DFT results

When Bi<sub>2</sub>OS<sub>2</sub> [Cmc2<sub>1</sub>, no. 36] is calculated with DFT-r2SCAN, the position of the strongest infrared absorption band is 97 cm^-1, the highest infrared intensity among the vibrational modes is 1862 km/mol, the combined IR intensity of all vibrational modes is 5665 km/mol and the ω<sub>LO</sub>,max is 490 cm^-1. When CaCl<sub>2</sub>O<sub>4</sub> [Ccce, no. 68] (at 600 kelvin) is calculated with r²SCAN+rVV10, the third-order force as a percentage of the second-order force for classical thermal displacements is 26, the four-phonon scattering as a percentage of all scattering of heat-carrying phonons is 18 and the coherence contribution to lattice thermal conductivity in percent is 19.